CeSeCl (P2_1/c, no. 14)
functional: r2SCAN+rVV10
main component Vzz of the EFG tensor at Se: 1.40 ×10²¹ V/m²
electric field gradient asymmetry η at the selenium nucleus: 0.62
main component Vzz of the EFG tensor at Cl: -4.38 ×10²¹ V/m²
electric field gradient asymmetry η at the chlorine nucleus: 0.78
size of the Cl NMR quadrupolar coupling CQ: 8.65 MHz
highest ν_NQR(Cl): 4.74 MHz

Ca2MnV2O8·2H2O (P-1)
functional: r2SCAN+U
size of the Mn NMR quadrupolar coupling CQ: 26.0 MHz
highest ν_NQR(Mn): 7.52 MHz
main component Vzz of the EFG tensor at V: 3.42 ×10²¹ V/m²
electric field gradient asymmetry η at the vanadium nucleus: 0.53
size of the V NMR quadrupolar coupling CQ: 4.30 MHz
highest ν_NQR(V): 0.894 MHz

intermetallic Ca3Pd (Cmcm, no. 63)
functional: r2SCAN meta-GGA
formation energy per atom: -0.42 eV atom⁻¹

CaMg5(CO3)(PO4)3(OH) (P-1)
functional: HSE06 hybrid DFT
theoretical lowest direct bandgap: 7.21 eV
bandgap calculated with spin–orbit coupling (SOC): 7.19 eV

C8H18I4Si2 (P-1, no. 2)
functional: r2SCAN+rVV10
n(Si 3p) per atom summed over filled states: 2.3
n(C 2p) per atom summed over filled states: 3.3
n(H 1s) per atom summed over filled states: 0.7
VBM-referenced center of mass of the occupied H 1s partial DOS: -4.30 eV
n(I 5p) per atom summed over filled states: 5.2
VBM-referenced center of mass of the occupied I 5p partial DOS: -1.49 eV

Rb2Pu2F7 (Cmmm)
functional: r2SCAN+U
formation energy per atom: -3.58 eV atom⁻¹

intermetallic RhPd2In6 (P-3m1, no. 164)
functional: r2SCAN meta-GGA
spectral width of the hyperbolic regime: 0.00 eV
mean imaginary dielectric constant ε₂ due to interband transitions at wavelengths of 800 to 2500 nm: 20

intermetallic Ta4Mn3Co (Pmmm, no. 47)
functional: r2SCAN meta-GGA
formation energy per atom: -0.14 eV atom⁻¹

intermetallic Sr2PdSn (Amm2, no. 38)
functional: r2SCAN meta-GGA
C11: 39.2 GPa
C12: 27.9 GPa
C13: 33.4 GPa
C22: 52.9 GPa
C23: 22.9 GPa
C33: 60.5 GPa

intermetallic La6Co2Au (Immm, no. 71)
functional: r2SCAN meta-GGA
La-5d N(EF) per eV per La atom: 0.82
La-4f N(EF) per eV per La atom: 0.081
Co-3d N(EF) per eV per Co atom: 0.44
Au-5d N(EF) per eV per Au atom: 0.070

C18H8Cl2CuI2N2O2 (P2_1/c, no. 14)
functional: r2SCAN+rVV10
Cu-site μ_spin magnitude (incl. SOC): 0.65 μ_B
total spin magnetization with SOC: 1.00 μB per formula unit

SrNi4Sn12 (Im-3)
functional: r2SCAN meta-GGA
formation energy per atom: -0.17 eV atom⁻¹

NiTeSe4 (C2/m, no. 12)
functional: r2SCAN+rVV10
Ni magnetic moment: 0.30 μ_B

CaAgTeF (P4/nmm, no. 129)
functional: r2SCAN+SOC
spin splitting ΔEVB: 0.00 meV
spin-splitting parameter α of the valence band: 0.00 eV Å
spin-splitting energy ΔE (CB): 0.00 meV
CB spin-splitting coefficient α: 0.00 eV Å

hafnium selenite (Hf(SeO3)2) (P2_1/c, no. 14)
functional: HSE06 hybrid DFT
theoretical lowest direct bandgap: 5.69 eV
bandgap calculated with spin–orbit coupling (SOC): 5.67 eV
theoretical SOC-corrected minimum direct gap: 5.67 eV

MgAl3SiO6(BO3) (Pnma)
functional: r2SCAN meta-GGA
n(O 2p) per atom summed over filled states: 5.2
VBM-referenced center of mass of the occupied O 2p partial DOS: -2.77 eV

KNi(CO3)2 (R-3, no. 148)
functional: r2SCAN meta-GGA
mean local plus induced spin moment per Ni atom: 1 μ_B

intermetallic Sc3Ir2 (P-3m1, no. 164)
functional: r2SCAN meta-GGA
density of electronic states at εF: 0.68 per eV per atom

magnesium zinc cobalt oxide Mg30ZnCoO32 (P4/mmm, no. 123)
functional: r2SCAN+U
hole effective mass mh* in the (001) plane: 17 m_0
hole effective mass along c: 0.72 m_0

HfCu2Au2 (R-3m)
functional: r2SCAN meta-GGA
formation energy per atom: -0.29 eV atom⁻¹

actinium rhodium oxide Ac4RhO7 (C2/m, no. 12)
functional: r2SCAN meta-GGA
D(EF) with spin-orbit interaction: 0.15 per eV per atom

thulium scandium indium telluride TmSc2In3Te6 (C2/m, no. 12)
functional: r2SCAN+rVV10
mean atomic volume: 30.8 Å³ per atom

BaF (R-3m)
functional: r2SCAN meta-GGA
mean atomic volume: 30.3 Å³ per atom

barium silver arsenide Ba3AgAs4 (Immm, no. 71)
functional: r2SCAN+rVV10
mean atomic volume: 31.4 Å³ per atom